Relaxed structures from a DFT study of Fe on Si's site in SiGe (F-43m)

They can include metastable forms and reference structures, such as a clean host or a free molecule. Learned potentials proposed many of the starting structures, and made any amorphous part.

A periodic cell (FeGe128Si127, charge -1, net moment 5 μB), relaxed in DD-r2SCAN (7.7% exact exchange):
256
Lattice="-11.0769 11.0769 11.0769 11.0769 -11.0769 11.0769 11.0769 11.0769 -11.0769" pbc="T T T"
Ge 8.308 8.305 -8.307
Si 6.924 9.691 -6.924
Si 6.921 15.23 -6.921
Ge 13.841 5.549 -5.528
Ge 5.538 8.307 -5.539
Ge 11.076 8.305 -5.539
Ge 8.313 11.077 -5.544
Ge 5.537 13.846 -5.536
Si 15.232 4.156 -4.155
Si 6.925 6.921 -4.156
Si 4.155 9.69 -4.152
Si 9.693 9.691 -4.155
Si 6.931 12.46 -4.162
Si 12.463 6.931 -4.145
Si 4.148 15.225 -4.147
Ge 2.768 2.77 -2.769
Ge 8.308 2.769 -2.771
Ge 5.538 5.538 -2.769
Ge 11.076 5.538 -2.771
Ge 8.308 8.307 -2.769
Ge 5.548 11.081 -2.779
Ge 2.766 13.844 -2.756
Ge 8.305 13.846 -2.768
Ge 5.535 16.613 -2.766
Ge 2.769 19.382 -2.768
Si 4.149 1.385 -1.38
Si 15.23 1.386 -1.387
Si 1.385 4.156 -1.384
Si 6.924 4.153 -1.386
Si 12.462 4.153 -1.387
Si 4.155 6.925 -1.386
Si 9.693 6.921 -1.386
Si 1.404 9.69 -1.387
Si 6.921 9.69 -1.386
Si 4.156 12.441 -1.387
Si 9.689 12.46 -1.384
Si 6.916 15.225 -1.379
Si 4.148 17.994 -1.379
Si 1.383 20.767 -1.384
Ge 2.767 -0.002 0.002
Ge 8.307 0 -0.001
Ge 13.844 0.002 -0.001
Ge 19.384 -0.001 0.001
Ge 0.001 2.771 0.002
Ge 5.538 2.77 0.001
Ge 11.078 2.767 -0.001
Ge 16.615 2.769 -0.001
Ge 2.768 5.543 0.001
Ge 8.313 5.532 0
Ge 13.845 5.538 -0.001
Ge 0.002 8.321 0.003
Ge 5.548 8.298 0.005
Ge 11.076 8.308 0.001
Ge 2.779 11.067 -0.01
Ge 8.303 11.077 0.001
Ge 5.525 13.844 0.003
Ge 2.766 16.603 0.003
Ge 0 19.38 0.001
Si 4.153 -1.387 1.386
Si 9.696 -1.381 1.385
Si 15.226 -1.381 1.385
Si 1.384 1.385 1.385
Si 6.922 1.385 1.385
Si 12.461 1.385 1.385
Si 17.999 1.385 1.385
Si 9.696 4.15 1.385
Si 15.226 4.15 1.385
Si -1.385 4.156 1.386
Si 4.153 4.156 1.384
Si 1.384 6.93 1.385
Si 6.931 6.915 1.383
Si 12.461 6.923 1.385
Si -1.388 9.69 1.405
Si 4.156 9.69 1.365
Si 9.689 9.693 1.384
Fe 1.384 12.462 1.385
Si 6.915 12.462 1.385
Si 4.156 15.233 1.405
Si 1.384 17.993 1.385
Si -1.385 20.767 1.384
Ge 8.313 -2.763 2.769
Ge 13.845 -2.769 2.77
Ge 0.001 -0.002 2.768
Ge 5.538 -0.001 2.769
Ge 11.078 0.002 2.771
Ge 16.615 0 2.77
Ge -2.77 2.77 2.769
Ge 2.767 2.771 2.768
Ge 8.307 2.769 2.77
Ge 13.844 2.767 2.771
Ge 0 5.543 2.769
Ge 5.537 5.541 2.77
Ge 11.077 5.538 2.77
Ge 16.609 5.532 2.769
Ge 2.766 8.321 2.767
Ge 8.305 8.309 2.77
Ge -0.011 11.067 2.78
Ge 5.525 11.079 2.767
Ge -2.757 13.844 2.767
Ge 8.303 13.846 2.769
Ge 2.779 13.857 2.78
Ge 0.002 16.603 2.767
Ge 2.768 19.38 2.769
Si 4.148 6.93 4.149
Si 6.916 9.698 4.149
Si -4.148 15.225 4.149
Si -1.38 17.994 4.149
Si 4.155 -4.155 4.156
Si 9.693 -4.152 4.156
Si 1.385 -1.387 4.154
Si 6.924 -1.383 4.156
Si 12.462 -1.384 4.157
Si -1.381 1.385 4.15
Si 4.149 1.385 4.15
Si 9.692 1.386 4.157
Si 15.23 1.384 4.157
Si 1.383 4.156 4.154
Si 6.921 4.155 4.153
Si 12.46 4.153 4.157
Si -1.387 6.925 4.156
Si 9.69 6.925 4.153
Si 15.229 6.921 4.155
Si -4.153 9.69 4.156
Si 1.364 9.69 4.157
Si -1.388 12.442 4.157
Si 4.156 12.482 4.157
Si 1.404 15.234 4.157
Ge 8.308 -5.538 5.539
Ge 5.538 -2.769 5.539
Ge 11.076 -2.768 5.541
Ge 2.768 -0.001 5.539
Ge 8.308 0 5.541
Ge 13.845 0 5.543
Ge 0 2.77 5.539
Ge 5.532 2.769 5.533
Ge 11.077 2.769 5.543
Ge -2.77 5.538 5.539
Ge 2.769 5.541 5.538
Ge 8.307 5.539 5.538
Ge 13.846 5.538 5.541
Ge -5.54 8.307 5.539
Ge 0.004 8.298 5.549
Ge 5.535 8.31 5.536
Ge 11.076 8.314 5.533
Ge -2.78 11.081 5.549
Ge 2.766 11.079 5.526
Ge 8.305 11.077 5.538
Ge -5.537 13.846 5.538
Ge 0.002 13.844 5.526
Ge 5.548 13.842 5.549
Ge -2.767 16.613 5.536
Si 9.693 -6.922 6.925
Si 6.925 -4.152 6.926
Si 12.463 -4.162 6.915
Si 4.155 -1.383 6.925
Si 9.697 -1.379 6.93
Si 1.384 1.385 6.923
Si 6.914 1.387 6.915
Si 12.461 1.385 6.931
Si -1.387 4.153 6.925
Si 4.152 4.155 6.921
Si 9.69 4.156 6.925
Si -4.157 6.921 6.926
Si 1.382 6.915 6.932
Si 6.92 6.925 6.921
Si 12.459 6.931 6.915
Si -6.925 9.691 6.925
Si -1.387 9.69 6.922
Si 4.148 9.698 6.917
Si 9.69 9.694 6.921
Si -4.163 12.46 6.932
Si 1.384 12.462 6.916
Si 6.931 12.464 6.932
Si -6.922 15.23 6.921
Si -1.38 15.225 6.917
Ge 8.313 -8.308 8.314
Ge 5.538 -5.538 8.309
Ge 11.076 -5.536 8.309
Ge 2.768 -2.763 8.314
Ge 8.31 -2.767 8.311
Ge 13.841 -2.779 8.298
Ge -0.001 0 8.308
Ge 5.54 0 8.309
Ge 11.079 0.002 8.321
Ge 2.769 2.769 8.308
Ge 8.297 2.765 8.298
Ge 0 5.532 8.314
Ge 5.537 5.539 8.308
Ge 11.081 5.549 8.298
Ge -2.77 8.307 8.308
Ge 2.769 8.309 8.306
Ge 8.307 8.308 8.307
Ge -5.545 11.077 8.314
Ge 0 11.077 8.304
Ge 5.537 11.077 8.305
Ge 2.768 13.846 8.304
Si 9.696 -9.692 9.697
Si 6.924 -6.922 9.694
Si 4.155 -4.152 9.694
Si 9.697 -4.147 9.698
Si 1.384 -1.381 9.697
Si 6.929 -1.379 9.698
Si 4.156 1.386 9.693
Si 9.689 1.405 9.69
Si 1.384 4.15 9.697
Si 6.924 4.156 9.691
Si 12.441 4.157 9.69
Si -1.387 6.921 9.694
Si 4.152 6.925 9.691
Si 9.69 6.922 9.691
Si -4.156 9.691 9.694
Si 1.383 9.693 9.69
Si 6.92 9.694 9.691
Si -1.385 12.46 9.69
Ge 8.308 -5.536 11.077
Ge 5.54 -2.768 11.077
Ge 2.77 0.002 11.079
Ge 8.32 0.003 11.08
Ge -0.002 2.767 11.079
Ge 5.542 2.769 11.078
Ge 11.066 2.78 11.067
Ge -2.772 5.537 11.077
Ge 2.769 5.538 11.078
Ge 8.297 5.549 11.082
Ge -5.54 8.305 11.077
Ge 0 8.308 11.076
Ge 5.532 8.314 11.077
Si 9.689 4.157 12.442
Si 6.914 -4.162 12.464
Si 4.156 -1.384 12.463
Si 1.384 1.385 12.462
Si 6.93 1.385 12.462
Si -1.388 4.153 12.463
Si 4.156 4.153 12.461
Si -4.146 6.931 12.464
Si 1.384 6.923 12.462
Si 6.914 6.931 12.46
Ge 2.769 -2.769 13.846
Ge 8.297 -2.779 13.842
Ge -0.002 0.002 13.845
Ge 5.542 0 13.846
Ge 2.77 2.767 13.845
Ge -5.529 5.548 13.842
Ge -0.001 5.538 13.846
Ge 5.54 5.538 13.847
Si 1.384 -1.381 15.227
Si -1.388 1.386 15.231
Si 4.156 1.384 15.231
Si 1.384 4.15 15.227
Si -4.156 4.156 15.233
Si 4.155 6.921 15.23
Ge 2.769 0 16.615
Ge -0.001 2.769 16.615
Ge 2.768 5.532 16.61
Si 1.384 1.385 18
Ge 0 -0.001 19.385

A periodic cell (FeGe128Si127, charge -2, net moment 4 μB), relaxed in DD-r2SCAN (7.7% exact exchange):
256
Lattice="-11.0769 11.0769 11.0769 11.0769 -11.0769 11.0769 11.0769 11.0769 -11.0769" pbc="T T T"
Ge 8.308 8.305 -8.307
Si 6.925 9.691 -6.924
Si 6.918 15.227 -6.919
Ge 13.837 5.556 -5.524
Ge 5.538 8.308 -5.537
Ge 11.076 8.305 -5.539
Ge 8.313 11.078 -5.544
Ge 5.535 13.846 -5.532
Si 15.232 4.158 -4.159
Si 6.927 6.919 -4.158
Si 9.693 9.691 -4.156
Si 6.929 12.456 -4.16
Si 12.466 6.937 -4.141
Si 4.155 9.688 -4.148
Si 4.142 15.221 -4.14
Ge 2.769 2.77 -2.769
Ge 5.539 5.536 -2.77
Ge 11.076 5.537 -2.775
Ge 8.306 8.308 -2.769
Ge 5.543 11.087 -2.774
Ge 8.301 13.846 -2.765
Ge 5.533 16.612 -2.764
Ge 2.769 19.382 -2.768
Ge 2.761 13.845 -2.742
Si 4.149 1.384 -1.38
Si 1.386 4.157 -1.384
Si 6.927 4.15 -1.388
Si 12.463 4.153 -1.39
Si 4.157 6.923 -1.388
Si 9.694 6.92 -1.387
Si 1.423 9.686 -1.383
Si 6.917 9.688 -1.386
Si 4.142 12.428 -1.373
Si 9.686 12.46 -1.382
Si 6.909 15.221 -1.373
Si 4.144 17.991 -1.375
Si 1.382 20.766 -1.384
Ge 2.767 -0.002 0.003
Ge 8.309 0.001 -0.002
Ge 13.842 0.003 -0.003
Ge 19.383 -0.001 0
Ge 0.002 2.771 0.003
Ge 5.539 2.77 0
Ge 11.08 2.766 -0.003
Ge 16.613 2.768 -0.002
Ge 2.768 5.545 0.001
Ge 8.317 5.528 0.001
Ge 13.845 5.538 -0.002
Ge 0.003 8.327 0.003
Ge 5.552 8.29 0.009
Ge 11.074 8.308 0.001
Ge 2.759 11.073 0.01
Ge 8.297 11.077 0.002
Ge 0.009 13.85 0.01
Ge 5.511 13.845 0.008
Ge 2.766 16.597 0.003
Ge 0 19.378 0.001
Si 4.152 9.686 1.346
Si 4.153 -1.388 1.387
Si 9.699 -1.378 1.385
Si 15.223 -1.378 1.385
Si 1.384 1.385 1.385
Si 6.924 1.385 1.385
Si 12.461 1.385 1.385
Si 17.998 1.385 1.385
Si 9.699 4.147 1.385
Si 15.223 4.147 1.385
Si -1.385 4.157 1.387
Si 4.153 4.157 1.383
Si 1.384 6.934 1.385
Si 6.935 6.909 1.38
Si 12.461 6.923 1.385
Si -1.384 9.686 1.424
Si 9.686 9.693 1.383
Fe 1.384 12.462 1.385
Si 6.906 12.462 1.385
Si 4.152 15.237 1.424
Si 1.384 17.989 1.385
Si -1.385 20.766 1.383
Ge 8.317 -2.759 2.769
Ge 13.845 -2.769 2.772
Ge 0.002 -0.002 2.767
Ge 5.539 -0.001 2.77
Ge 11.08 0.003 2.773
Ge 16.613 0.001 2.772
Ge -2.77 2.77 2.77
Ge 2.767 2.771 2.768
Ge 8.309 2.768 2.772
Ge 13.842 2.766 2.773
Ge 0 5.545 2.769
Ge 5.537 5.541 2.77
Ge 11.077 5.538 2.772
Ge 16.605 5.528 2.769
Ge 2.766 8.327 2.767
Ge 8.302 8.309 2.77
Ge 0.009 11.073 2.76
Ge 5.511 11.078 2.762
Ge -2.743 13.845 2.762
Ge 2.759 13.85 2.76
Ge 8.297 13.846 2.768
Ge 0.003 16.597 2.767
Ge 2.768 19.378 2.769
Si -1.381 1.384 4.15
Si 4.149 1.385 4.15
Si 4.144 6.932 4.145
Si 6.909 9.702 4.143
Si -1.374 12.428 4.143
Si 4.143 12.495 4.143
Si -4.141 15.221 4.143
Si -1.376 17.991 4.145
Si 4.157 -4.154 4.158
Si 9.693 -4.15 4.157
Si 1.386 -1.388 4.154
Si 6.927 -1.381 4.158
Si 12.463 -1.384 4.16
Si 9.694 1.387 4.16
Si 15.228 1.383 4.16
Si 1.382 4.157 4.154
Si 6.92 4.155 4.153
Si 12.459 4.153 4.16
Si -1.389 6.923 4.158
Si 9.689 6.926 4.153
Si 15.228 6.92 4.157
Si -4.148 9.688 4.156
Si 1.345 9.686 4.153
Si 9.686 12.463 4.152
Si 1.423 15.237 4.153
Si 6.917 15.235 4.156
Ge 8.306 -5.539 5.539
Ge 5.539 -2.767 5.54
Ge 11.076 -2.768 5.545
Ge 2.769 -0.001 5.539
Ge 8.311 0 5.545
Ge 13.844 0.001 5.549
Ge -0.001 2.77 5.539
Ge 5.532 2.768 5.533
Ge 11.078 2.769 5.549
Ge -2.771 5.536 5.54
Ge 2.769 5.541 5.538
Ge 8.307 5.538 5.54
Ge 13.846 5.537 5.545
Ge -5.538 8.308 5.539
Ge 5.533 8.311 5.534
Ge 11.077 8.318 5.529
Ge -2.775 11.087 5.544
Ge 2.761 11.078 5.512
Ge 8.301 11.077 5.535
Ge -5.533 13.846 5.536
Ge 0.007 13.845 5.512
Ge 5.543 13.836 5.544
Ge -2.765 16.612 5.534
Ge 0.008 8.29 5.552
Si 9.693 -6.921 6.926
Si 12.466 -4.168 6.911
Si 6.927 -4.15 6.928
Si 4.157 -1.381 6.928
Si 9.703 -1.375 6.937
Si 1.384 1.385 6.925
Si 6.916 1.39 6.917
Si 12.461 1.385 6.94
Si -1.389 4.15 6.928
Si 4.152 4.155 6.921
Si 9.69 4.158 6.929
Si -4.158 6.919 6.928
Si 1.379 6.909 6.936
Si 6.918 6.927 6.919
Si 12.456 6.937 6.911
Si -6.925 9.691 6.926
Si -1.387 9.688 6.918
Si 4.142 9.702 6.91
Si 9.688 9.696 6.919
Si -4.161 12.456 6.93
Si 1.384 12.462 6.907
Si 6.929 12.467 6.93
Si -6.92 15.227 6.919
Si -1.374 15.221 6.91
Ge 8.313 -8.309 8.314
Ge 5.538 -5.539 8.307
Ge 11.076 -5.536 8.309
Ge 2.768 -2.759 8.318
Ge 8.312 -2.766 8.313
Ge 13.837 -2.787 8.294
Ge -0.003 0.001 8.31
Ge 5.544 0 8.311
Ge 11.084 0.001 8.335
Ge 2.771 2.768 8.31
Ge 8.302 2.759 8.303
Ge 0 5.528 8.318
Ge 5.539 5.538 8.308
Ge 11.085 5.556 8.294
Ge -2.77 8.308 8.307
Ge 2.769 8.309 8.302
Ge 8.306 8.31 8.307
Ge -5.545 11.078 8.314
Ge 0.001 11.077 8.298
Ge 5.535 11.077 8.302
Ge -2.766 13.846 8.302
Ge 2.767 13.846 8.298
Si 9.696 -9.692 9.697
Si 6.925 -6.921 9.694
Si 4.156 -4.15 9.694
Si 9.701 -4.145 9.702
Si 1.384 -1.378 9.7
Si 6.936 -1.375 9.704
Si 4.159 1.387 9.695
Si 9.703 1.418 9.703
Si 1.384 4.147 9.7
Si 6.929 4.158 9.691
Si 12.422 4.16 9.694
Si -1.388 6.92 9.694
Si 4.152 6.927 9.69
Si 9.688 6.923 9.689
Si -4.157 9.691 9.694
Si 1.382 9.693 9.687
Si 6.918 9.696 9.689
Si -1.383 12.46 9.687
Si 4.151 12.464 9.687
Ge 8.308 -5.536 11.077
Ge 5.544 -2.768 11.077
Ge 2.772 0.003 11.081
Ge 8.334 0.001 11.085
Ge -0.004 2.766 11.081
Ge 5.548 2.769 11.079
Ge -2.775 5.538 11.077
Ge 2.771 5.538 11.078
Ge 8.294 5.556 11.086
Ge -5.54 8.305 11.077
Ge 0 8.308 11.075
Ge 5.528 8.318 11.078
Si 9.693 4.16 12.423
Si 6.91 -4.168 12.467
Si 4.159 -1.384 12.464
Si 1.384 1.385 12.462
Si 6.939 1.385 12.462
Si -1.391 4.153 12.464
Si 4.159 4.153 12.46
Si -4.142 6.937 12.467
Si 1.384 6.923 12.462
Si 6.91 6.937 12.457
Ge 2.771 -2.769 13.846
Ge 8.294 -2.787 13.838
Ge -0.004 0.003 13.843
Ge 5.548 0 13.845
Ge 2.772 2.766 13.843
Ge -0.002 5.538 13.846
Ge 5.544 5.538 13.847
Ge -5.525 5.556 13.838
Si 1.384 -1.378 15.224
Si 4.159 1.383 15.229
Si 1.384 4.147 15.224
Si 4.156 6.92 15.229
Ge 2.771 0.001 16.614
Ge -0.003 2.768 16.614
Ge 2.768 5.528 16.606
Si 1.384 1.385 17.999
Ge -0.001 -0.001 19.384

A periodic cell (FeGe128Si127, charge -1, net moment 5 μB), relaxed in r2SCAN:
256
Lattice="-11.0934 11.0934 11.0934 11.0934 -11.0934 11.0934 11.0934 11.0934 -11.0934" pbc="T T T"
Ge 8.32 8.318 -8.32
Si 6.935 9.705 -6.934
Si 6.931 15.252 -6.932
Ge 8.325 11.094 -5.552
Ge 13.862 5.556 -5.537
Ge 5.547 8.32 -5.547
Ge 11.093 8.318 -5.547
Ge 5.545 13.867 -5.544
Si 15.255 4.162 -4.162
Si 6.935 6.931 -4.162
Si 12.481 6.941 -4.152
Si 4.161 9.705 -4.158
Si 9.707 9.705 -4.162
Si 6.941 12.478 -4.167
Si 4.154 15.248 -4.153
Ge 2.772 2.774 -2.773
Ge 8.321 2.773 -2.775
Ge 5.547 5.546 -2.773
Ge 11.093 5.546 -2.776
Ge 8.32 8.32 -2.773
Ge 5.555 11.098 -2.782
Ge 2.77 13.864 -2.76
Ge 8.317 13.867 -2.772
Ge 5.543 16.637 -2.77
Ge 2.773 19.411 -2.772
Si 4.156 1.387 -1.382
Si 15.252 1.388 -1.389
Si 1.387 4.163 -1.386
Si 6.935 4.159 -1.388
Si 12.481 4.159 -1.389
Si 4.161 6.935 -1.388
Si 9.707 6.931 -1.388
Si 1.407 9.706 -1.387
Si 6.931 9.705 -1.388
Si 4.16 12.459 -1.387
Si 9.704 12.479 -1.386
Si 6.926 15.248 -1.381
Si 4.154 18.02 -1.381
Si 1.385 20.798 -1.386
Ge 2.771 -0.002 0.002
Ge 8.32 0 0
Ge 13.864 0.002 -0.002
Ge 19.413 -0.001 0
Ge 0.001 2.775 0.002
Ge 5.546 2.774 0.001
Ge 11.095 2.771 -0.001
Ge 16.639 2.773 -0.001
Ge 8.325 5.541 0
Ge 13.866 5.546 -0.001
Ge 2.772 5.551 0.001
Ge 0.002 8.334 0.003
Ge 5.555 8.311 0.005
Ge 11.092 8.32 0.001
Ge 2.778 11.088 -0.005
Ge 8.315 11.094 0.001
Ge 5.533 13.864 0.003
Ge 2.77 16.627 0.003
Ge 0 19.409 0.001
Si 4.159 -1.389 1.388
Si 9.71 -1.383 1.387
Si 15.249 -1.383 1.387
Si 1.386 1.387 1.387
Si 6.933 1.387 1.387
Si 12.48 1.387 1.387
Si 18.026 1.387 1.387
Si -1.387 4.163 1.388
Si 4.159 4.162 1.386
Si 9.71 4.156 1.387
Si 15.249 4.156 1.387
Si 1.386 6.941 1.387
Si 6.941 6.925 1.385
Si 12.48 6.933 1.387
Si -1.388 9.706 1.408
Si 4.16 9.706 1.367
Si 9.704 9.707 1.386
Fe 1.386 12.48 1.387
Si 6.925 12.48 1.387
Si 4.16 15.254 1.407
Si 1.386 18.02 1.387
Si -1.387 20.798 1.386
Ge 8.325 -2.768 2.774
Ge 13.866 -2.773 2.774
Ge 0.001 -0.002 2.772
Ge 5.546 -0.001 2.773
Ge 11.095 0.002 2.775
Ge 16.639 0 2.774
Ge -2.774 2.774 2.773
Ge 2.771 2.775 2.772
Ge 8.32 2.773 2.774
Ge 13.864 2.772 2.775
Ge 5.545 5.549 2.774
Ge 11.093 5.546 2.774
Ge 16.634 5.541 2.773
Ge 0 5.551 2.773
Ge 2.77 8.334 2.771
Ge 8.317 8.321 2.774
Ge -0.006 11.089 2.779
Ge 5.533 11.096 2.771
Ge -2.761 13.864 2.771
Ge 2.778 13.872 2.778
Ge 8.315 13.866 2.773
Ge 0.002 16.627 2.771
Ge 2.772 19.409 2.773
Si 4.161 -4.162 4.162
Si 9.707 -4.158 4.162
Si 1.387 -1.389 4.16
Si 6.935 -1.385 4.162
Si 12.481 -1.386 4.163
Si -1.383 1.387 4.156
Si 4.156 1.387 4.156
Si 9.707 1.388 4.163
Si 15.252 1.386 4.163
Si 1.385 4.163 4.16
Si 6.931 4.161 4.159
Si 12.478 4.159 4.163
Si -1.389 6.935 4.162
Si 4.154 6.94 4.155
Si 9.705 6.935 4.159
Si 15.252 6.931 4.162
Si -4.159 9.705 4.162
Si 1.366 9.706 4.161
Si 6.926 9.712 4.155
Si -1.388 12.46 4.161
Si 4.16 12.501 4.161
Si -4.154 15.248 4.155
Si 1.407 15.255 4.161
Si -1.382 18.02 4.155
Ge 8.32 -5.546 5.547
Ge 5.547 -2.773 5.547
Ge 11.093 -2.772 5.55
Ge 2.772 -0.001 5.547
Ge 8.32 0 5.55
Ge 0 2.774 5.547
Ge 5.54 2.773 5.541
Ge -2.774 5.546 5.548
Ge 2.773 5.549 5.546
Ge 8.319 5.547 5.546
Ge 13.866 5.546 5.549
Ge -5.548 8.32 5.547
Ge 5.543 8.323 5.544
Ge 11.093 8.326 5.541
Ge 2.77 11.096 5.534
Ge 8.317 11.093 5.546
Ge -5.545 13.867 5.546
Ge 0.002 13.864 5.534
Ge -2.771 16.638 5.544
Ge 13.866 0 5.551
Ge 11.093 2.773 5.551
Ge 0.004 8.311 5.556
Ge -2.783 11.098 5.556
Ge 5.555 13.862 5.556
Si 9.707 -6.932 6.936
Si 6.935 -4.158 6.936
Si 12.481 -4.168 6.926
Si 4.161 -1.385 6.936
Si 9.712 -1.381 6.94
Si 1.386 1.387 6.934
Si 6.925 1.389 6.926
Si 12.479 1.387 6.941
Si -1.389 4.159 6.936
Si 4.158 4.161 6.932
Si 9.704 4.162 6.935
Si -4.163 6.931 6.936
Si 1.384 6.926 6.942
Si 6.93 6.936 6.931
Si 12.477 6.941 6.926
Si -6.935 9.705 6.936
Si -1.389 9.705 6.932
Si 4.154 9.712 6.927
Si 9.705 9.708 6.932
Si -4.168 12.478 6.942
Si 1.386 12.48 6.926
Si 6.941 12.482 6.941
Si -1.382 15.248 6.927
Si -6.933 15.252 6.932
Ge 8.325 -8.32 8.326
Ge 5.547 -5.546 8.321
Ge 11.093 -5.544 8.321
Ge 2.773 -2.768 8.326
Ge 8.322 -2.771 8.323
Ge 13.862 -2.783 8.311
Ge -0.001 0 8.321
Ge 5.549 0 8.321
Ge 11.095 0.003 8.334
Ge 2.774 2.773 8.321
Ge 8.31 2.769 8.311
Ge 0 5.541 8.326
Ge 5.546 5.547 8.32
Ge 11.097 5.556 8.311
Ge -2.774 8.32 8.321
Ge 2.773 8.321 8.318
Ge 8.319 8.321 8.32
Ge -5.553 11.094 8.326
Ge 0 11.094 8.316
Ge 5.545 11.093 8.318
Ge 2.772 13.866 8.316
Si 9.71 -9.707 9.711
Si 6.935 -6.932 9.708
Si 4.161 -4.158 9.708
Si 9.712 -4.153 9.713
Si 1.386 -1.383 9.711
Si 6.94 -1.381 9.713
Si 4.162 1.388 9.708
Si 9.705 1.407 9.706
Si 1.386 4.156 9.711
Si 6.934 4.162 9.705
Si 12.459 4.161 9.706
Si -1.389 6.931 9.708
Si 4.158 6.935 9.706
Si 9.704 6.932 9.705
Si -4.163 9.705 9.708
Si 1.385 9.707 9.705
Si 6.931 9.708 9.705
Si -1.387 12.479 9.705
Ge 8.32 -5.544 11.094
Ge 5.549 -2.772 11.094
Ge 2.774 0.002 11.096
Ge 8.333 0.003 11.096
Ge -0.002 2.771 11.096
Ge 5.55 2.773 11.094
Ge 11.087 2.779 11.088
Ge -2.776 5.546 11.094
Ge 2.773 5.546 11.094
Ge 8.31 5.556 11.098
Ge -5.548 8.318 11.094
Ge 0 8.32 11.093
Ge 5.54 8.326 11.094
Si 6.925 -4.168 12.482
Si 4.162 -1.386 12.482
Si 1.386 1.387 12.48
Si 6.94 1.387 12.48
Si -1.39 4.159 12.482
Si 4.162 4.159 12.479
Si 9.705 4.161 12.46
Si -4.153 6.941 12.482
Si 1.386 6.933 12.48
Si 6.925 6.941 12.478
Ge 2.774 -2.773 13.867
Ge 8.31 -2.783 13.863
Ge -0.002 0.002 13.865
Ge 5.55 0 13.867
Ge 2.774 2.772 13.865
Ge -0.002 5.546 13.867
Ge 5.548 5.546 13.867
Ge -5.538 5.556 13.863
Si 1.386 -1.383 15.25
Si 1.386 4.156 15.25
Si -1.39 1.388 15.253
Si 4.162 1.386 15.253
Si -4.162 4.162 15.256
Si 4.161 6.931 15.252
Ge 2.774 0 16.64
Ge -0.001 2.773 16.64
Ge 2.773 5.541 16.635
Si 1.386 1.387 18.027
Ge 0 -0.001 19.414
